{"formula": "Si(100)-(2×1) surface with one OH and one H per dimer and all OH groups aligned on one side of the row", "case": "reaction O-H* + HfCp(NMe2)3 → O-Hf(NMe2)3* + CpH (HfCp(NMe2)3 = (cyclopentadienyl)tris(dimethylamido)hafnium), 1.18 nm² cell, gas at 10 Pa", "xc": "transition-state theory on optB88-vdW//r²SCAN+rVV10", "remark": "r2SCAN+rVV10 missed its lab check on sticking probabilities; a higher saddle may lie on the way; a lower path may exist; with estimated vibrations", "log10 of the net rate per site in s⁻¹, ignoring competing reactions (150 °C)": -0.8, "log10 of the net rate per site in s⁻¹, ignoring competing reactions (250 °C)": -1.3, "log10 of the net rate per site in s⁻¹, ignoring competing reactions (350 °C)": -1.6, "log10 of the net rate per site in s⁻¹, ignoring competing reactions (450 °C)": -1.8}
{"formula": "bare W(110) surface", "case": "reaction [C4H11O3P]* + Mo(cht)(CO)3 → [C4H11O3P]Mo(cht)(CO)2* + CO (Mo(cht)(CO)3 = tricarbonyl(cycloheptatriene)molybdenum) at a full inhibitor layer of butylphosphonic acid (bound by BuPO3H2 → PC4H10O3* + ½ H2; 5.4 per nm²), 1.48 nm² cell, gas at 10 Pa", "xc": "transition-state theory on optB88-vdW//r²SCAN+rVV10", "remark": "not checked against measurements; from a constrained structure, not a true saddle; the final products' energy is unknown; with estimated vibrations", "log10 of the net rate per site in s⁻¹, ignoring competing reactions (150 °C)": -68.7, "log10 of the net rate per site in s⁻¹, ignoring competing reactions (250 °C)": -56.4, "log10 of the net rate per site in s⁻¹, ignoring competing reactions (350 °C)": -48.1}